First-principles data

formula; symmetry; case; theory; remark; result
monoclinic Hg₂VO₃; C2/m, #12; carriers: holes; hybrid DFT (HSE06); -; "smallest principal hole effective mass (HSE06) 0.18 m_0; HSE06 hole effective mass along the heaviest direction 17.34 m_0; assured hole DOS mass m_dh calculated with the HSE06 hybrid functional 1.54 m_0; p-type Fermi surface complexity factor calculated with the HSE06 hybrid functional 6.9; assured HSE06 complexity factor for holes 6.9; HSE06 minimum direct VB1–VB2 splitting near the VBM 1.44 eV"
GaGeAs2; P-3m1; carriers: holes; hybrid DFT (HSE06); -; "smallest principal hole effective mass (HSE06) 0.10 m_0; HSE06 hole effective mass along the heaviest direction 1.13 m_0; assured hole DOS mass m_dh calculated with the HSE06 hybrid functional 0.89 m_0; p-type Fermi surface complexity factor calculated with the HSE06 hybrid functional 7.0; assured HSE06 complexity factor for holes 7.0; HSE06 minimum direct VB1–VB2 splitting near the VBM 0.36 eV"
GeSeS; Pnna; carriers: holes; hybrid DFT (HSE06); -; "smallest principal hole effective mass (HSE06) 0.70 m_0; HSE06 hole effective mass along the heaviest direction 9.96 m_0; assured hole DOS mass m_dh calculated with the HSE06 hybrid functional 1.50 m_0; p-type Fermi surface complexity factor calculated with the HSE06 hybrid functional 10.9; assured HSE06 complexity factor for holes 1.7; HSE06 minimum direct VB1–VB2 splitting near the VBM 0.06 eV"
orthorhombic CdGaAsS; Pmm2, #25; carriers: holes; hybrid DFT (HSE06); -; "smallest principal hole effective mass (HSE06) 0.11 m_0; assured hole DOS mass m_dh calculated with the HSE06 hybrid functional 0.71 m_0; p-type Fermi surface complexity factor calculated with the HSE06 hybrid functional 4.3; assured HSE06 complexity factor for holes 4.3; HSE06 minimum direct VB1–VB2 splitting near the VBM 0.22 eV"
monoclinic Hg₃V₂O₆; C2/m, #12; carriers: holes; hybrid DFT (HSE06); -; "smallest principal hole effective mass (HSE06) 0.32 m_0; assured hole DOS mass m_dh calculated with the HSE06 hybrid functional 1.45 m_0; p-type Fermi surface complexity factor calculated with the HSE06 hybrid functional 3.6; assured HSE06 complexity factor for holes 3.6; HSE06 minimum direct VB1–VB2 splitting near the VBM 2.38 eV"
hexagonal ScHS; P6̄m2, #187; carriers: holes; hybrid DFT (HSE06); -; "smallest principal hole effective mass (HSE06) 0.12 m_0; HSE06 hole effective mass along the heaviest direction 0.82 m_0; assured hole DOS mass m_dh calculated with the HSE06 hybrid functional 0.22 m_0; p-type Fermi surface complexity factor calculated with the HSE06 hybrid functional 1.5; assured HSE06 complexity factor for holes 1.5; HSE06 minimum direct VB1–VB2 splitting near the VBM 1.87 eV"
La₂Sn₂O₇ pyrochlore; -; carriers: holes; hybrid DFT (HSE06); -; "smallest principal hole effective mass (HSE06) 2.12 m_0; HSE06 hole effective mass along the heaviest direction 2.12 m_0; m*_DOS,h (HSE06) 2.73 m_0; assured hole DOS mass m_dh calculated with the HSE06 hybrid functional 2.73 m_0; p-type Fermi surface complexity factor calculated with the HSE06 hybrid functional 1.5; assured HSE06 complexity factor for holes 1.5"
orthorhombic Cd₂Zn₃InGa₄As₅S₅; Pmm2, #25; carriers: holes; hybrid DFT (HSE06); -; "smallest principal hole effective mass (HSE06) 0.10 m_0; assured hole DOS mass m_dh calculated with the HSE06 hybrid functional 0.58 m_0; p-type Fermi surface complexity factor calculated with the HSE06 hybrid functional 3.6; assured HSE06 complexity factor for holes 3.6; HSE06 minimum direct VB1–VB2 splitting near the VBM 0.48 eV"
monoclinic RhSiSe; P2₁/c, #14; carriers: holes; hybrid DFT (HSE06); -; "smallest principal hole effective mass (HSE06) 0.25 m_0; HSE06 hole effective mass along the heaviest direction 1.54 m_0; assured hole DOS mass m_dh calculated with the HSE06 hybrid functional 0.85 m_0; p-type Fermi surface complexity factor calculated with the HSE06 hybrid functional 3.8; assured HSE06 complexity factor for holes 3.8; HSE06 minimum direct VB1–VB2 splitting near the VBM 0.02 eV"
CsRbKSb; F-43m; -; hybrid DFT (HSE06); -; "smallest principal hole effective mass (HSE06) 0.98 m_0; HSE06 hole effective mass along the heaviest direction 0.98 m_0; HSE06 minimum direct VB1–VB2 splitting near the VBM 0.00 eV; assured hole DOS mass m_dh calculated with the HSE06 hybrid functional 5.18 m_0"
Sr6PbFe4O10Br4Cl2; P-4m2; carriers: holes; hybrid DFT (HSE06); without spin-orbit coupling; "smallest principal hole effective mass (HSE06) 0.28 m_0; assured hole DOS mass m_dh calculated with the HSE06 hybrid functional 0.77 m_0; p-type Fermi surface complexity factor calculated with the HSE06 hybrid functional 2.5; assured HSE06 complexity factor for holes 2.5; HSE06 minimum direct VB1–VB2 splitting near the VBM 1.14 eV"
Ag3Ge5P6; I-43m; carriers: holes; hybrid DFT (HSE06); -; "smallest principal hole effective mass (HSE06) 0.66 m_0; HSE06 hole effective mass along the heaviest direction 0.66 m_0; assured hole DOS mass m_dh calculated with the HSE06 hybrid functional 5.22 m_0; p-type Fermi surface complexity factor calculated with the HSE06 hybrid functional 22.3; assured HSE06 complexity factor for holes 22.3; HSE06 minimum direct VB1–VB2 splitting near the VBM 0.85 eV"
tetragonal KSn₂Br₅; I4/mcm, #140; carriers: holes; hybrid DFT (HSE06); -; "smallest principal hole effective mass (HSE06) 1.44 m_0; HSE06 hole effective mass along the heaviest direction 1.90 m_0; m*_DOS,h (HSE06) 3.89 m_0; assured hole DOS mass m_dh calculated with the HSE06 hybrid functional 3.89 m_0; p-type Fermi surface complexity factor calculated with the HSE06 hybrid functional 3.4; assured HSE06 complexity factor for holes 3.4"
tetragonal BeGa₂S₄; I4̄, #82; carriers: holes; hybrid DFT (HSE06); -; "smallest principal hole effective mass (HSE06) 0.80 m_0; HSE06 hole effective mass along the heaviest direction 1.07 m_0; assured hole DOS mass m_dh calculated with the HSE06 hybrid functional 1.29 m_0; p-type Fermi surface complexity factor calculated with the HSE06 hybrid functional 1.8; assured HSE06 complexity factor for holes 1.8; HSE06 minimum direct VB1–VB2 splitting near the VBM 0.04 eV"
cubic Sr₃PbO₄; I4̄3m, #217; carriers: holes; hybrid DFT (HSE06); -; "smallest principal hole effective mass (HSE06) 0.27 m_0; HSE06 hole effective mass along the heaviest direction 0.27 m_0; assured hole DOS mass m_dh calculated with the HSE06 hybrid functional 0.26 m_0; p-type Fermi surface complexity factor calculated with the HSE06 hybrid functional 0.9; assured HSE06 complexity factor for holes 0.9; HSE06 minimum direct VB1–VB2 splitting near the VBM 1.66 eV"
orthorhombic Be₃P₂; Cmmm, #65; carriers: holes; hybrid DFT (HSE06); -; "smallest principal hole effective mass (HSE06) 0.23 m_0; HSE06 hole effective mass along the heaviest direction 1.07 m_0; assured hole DOS mass m_dh calculated with the HSE06 hybrid functional 0.67 m_0; p-type Fermi surface complexity factor calculated with the HSE06 hybrid functional 2.3; assured HSE06 complexity factor for holes 2.3; HSE06 minimum direct VB1–VB2 splitting near the VBM 0.02 eV"